DFT results

[r²SCAN+rVV10] Ba2Nb2O7 (space group Pnma): ρ = 5.94 g/cm^3, energy above the lowest-energy combination of other phases = 17 meV/atom, cohesive energy per atom = 6.66 eV/atom
[r²SCAN] Na2Sr4(O2)5 (space group P-1): net magnetic moment μ = 0.00 μB per atom
[r²SCAN] Ti2AuGa5 (space group P4/mmm): rigidity modulus = 52 GPa, Young modulus = 136 GPa
[r²SCAN+rVV10] Ni12GaTe20Cl3 (space group C2/m), (0 0 1)-oriented surface, spin-restricted: workfunction = 6.13 eV
[HSE] CaBe(PO4)(OH) (space group P21/c): calculated smallest direct gap = 7.83 eV
[DD-RSH-CAM with spin-orbit coupling] defect chalcopyrite ZnIn2Te4: calculated energy gap = 1.67 eV [observed: band gap = 1.4 eV (indirect, photoconductivity)]
[PBE0] OsC3O3ClF (space group P31): calculated smallest direct gap = 5.39 eV, ρ = 2.65 g/cm^3
[r²SCAN+rVV10] Sr3Zn2As2S2 (space group R-3m), neutral S vacancy: change in net magnetic moment per vacancy = 0.00 μ_B
[HSE] Gd16Si8O37 (space group P1): calculated energy gap = 3.95 eV
[r²SCAN+rVV10] LaAl3C3 (space group P63/mmc): ρ = 4.53 g/cm^3, energy above the lowest-energy combination of other phases = 49 meV/atom, cohesive energy per atom = 5.79 eV/atom, total DOS at the Fermi energy = 0.06 per eV per atom
[r²SCAN] chalcopyrite CuGaS2: formation enthalpy = -0.71 eV/atom
[r²SCAN+rVV10] In23RuAs7Te24Se (space group Cm): ρ = 5.71 g/cm^3, energy above the lowest-energy combination of other phases = 67 meV/atom, cohesive energy per atom = 3.07 eV/atom, total DOS at the Fermi energy = 0.00 per eV per atom